compound	functional	net moment [μB per atom]
CsCl-type AgGd	PBE	0.0